Computed values

## AgCoCl3, neutral vacancy on the silver sublattice (V(Ag)) in a sheet, 20-atom simulation cell
r2SCAN results
remark: not the ground state
thickness between the outermost atoms: 7.927 angstrom
mean radial shift ⟨Δr⟩ of the defect's first neighbours (negative if inward): -0.101 angstrom
largest displacement of a host atom: 0.263 angstrom

## Ta5W [P4/mmm, no. 123]
vdW-DF3-opt1 results
DOS near E_F (about ±0.2 eV): 1.130 states/eV per atom

## Y2Pd2Pt4Si [C2/m, no. 12]
AM05 results
calculated band gap: 0.0 eV

## Ni3Cu5 [Cmmm, no. 65]
WC results
remark: doubtful: the average over energy may be far from the value at the Fermi level itself, and can even change the other way
DOS near E_F (about ±0.4 eV): 1.109 states/eV per atom

## Ti4V2C3N3 [P3m1]
PBEsol results
E_form: -1.3 eV/atom

## BaZn2GaP [I4mm, no. 107], cesium-for-barium substitution (Cs(Ba)), 1 out of 5
PBEsol results
DOS near E_F (about ±0.4 eV): 0.213 states/eV per atom

## Sc3Pd7 [C2/m, no. 12]
r2SCAN results
shortest interatomic distance d_min: 2.674 angstrom

## NaMnSi2O6 pyroxene, neutral vacancy on the manganese sublattice (V(Mn)), 40-atom simulation cell, with respect to the elemental phases
PBEsol results
ΔE_f: 4.6 eV

## Zn2SnGeN4 [Pc, no. 7]
r2SCAN results
V/N: 12 Å³ per atom

## BeCd2O3 [Cmc2_1, no. 36]
SevenNet-l3i5 (machine-learned potential) results
V/N: 13 Å³ per atom

## (100)-oriented Tl2PdHgCl6 surface [C2/m, no. 12], thickness t = 10.3 Å
PBEsol results
EA: 4.5 eV

## (11-20)-oriented Y4ZnC2Bi surface [P-6m2, no. 187], thickness t = 9.1 Å
HSE06 results
remark: doubtful: it includes the strain energy of another functional's geometry
γ_surf: 0.9 J m⁻²